Calculated properties

GFN1-xTB (tight binding) predicts that SnGe2Si5 (space group Pm) has a volume of 23.6 Å³/atom.
PBEsol predicts that rutile RhO$_2$ has a volume of 10.3 Å³/atom.